Compound & Symmetry & Case & Functional & Remark & Result \\
\hline
vanadium antimonide (VSb) & Cmcm, no. 63 & elements: metals & DFT-r2SCAN & another defect is cheaper & lowest energy change on exchanging the positions of two dissimilar atoms 5.04 eV \\
In$_3$CdMgCu$_3$Si$_4$S$_{16}$ & P$\bar{4}$, no. 81 & - & the study of doping limits (r2SCAN, against HSE06's band edges) & - & p-type Fermi level limit above E$_v$ 0.87 eV; n-type pinning energy below the CBM 1.21 eV; doping limit (lesser of n-type and p-type) 0.87 eV \\
CsRbAg2PdTe3 & P21/m & (001) surface & RPBE & relaxed again to a c axis 9% longer than its try's & RPBE adsorption energy of O 1.55 eV \\
Pd$_6$Ba$_9$N$_2$ & R$\bar{3}$, no. 148 & (0001) surface & DFT-r2SCAN & - & specific surface energy 0.42 J m-2 \\
NbO2 & I41/a & (110) surface & DFT-r2SCAN & - & specific surface energy 1.05 J m-2 \\
Cs8Sn7TeI8O48 & C2 & - & DFT-r2SCAN & - & ΔH$_f$ -1.11 eV atom⁻¹ \\
NbCuF$_8$ & P2/c, no. 13 & - & DFT-r2SCAN & - & V/N 13.3 Å3/atom \\
Sn$_2$KGe$_3$ & Cmcm, no. 63 & neutral K vacancy (VK) & DFT-r2SCAN & - & vacancy formation energy of the least electronegative element 1.15 eV; change in net spin moment caused by a single vacancy 0.00 μB \\
emplectite CuBiS$_2$ & - & - & r2SCAN+rVV10 & - & bulk elastic modulus 61 GPa \\
Hf$_6$N$_2$Po & P2$_1$2$_1$2, no. 18 & - & DFT-r2SCAN & - & V/N 19.2 Å3/atom \\
TcNb$_7$Ta$_7$RhO$_{40}$ & Cm, no. 8 & - & r2SCANh & - & ΔH$_f$ -2.69 eV atom⁻¹ \\
TiGeF6 & P213 & (210) surface & DFT-r2SCAN & perhaps lowered by a distortion & specific surface energy 0.21 J m-2 \\